| compound | case | theory | remark | energetically favored charge state with the Fermi level at the top of the valence band of amorphous InGa3Zn2O8 [e] | stable charge q with the Fermi energy at the amorphous InGa3Zn2O8 conduction-band edge [e] |
|---|---|---|---|---|---|
| near-interfacial V_O defect with one N atom added, a-HfO2 on a-InGa3Zn2O8 | in the amorphous HfO2, 1.0 Å away from interface 1 | HSE06 | one site in one model; shallow levels aren't counted; includes a wider rearrangement of the stack | 4 | -1 |
| vacant O site near the boundary between non-crystalline Al2O3 and non-crystalline InGa3Zn2O8 | interface 1, depth 1.9 Å into a-Al2O3, CN(Al) = 2, CN(Ga) = 1 | TASK | one site in one model; shallow levels aren't counted; a nearby site is lower; a lower state of another sort isn't counted; a lower structure may be missing | 2 | 0.00 |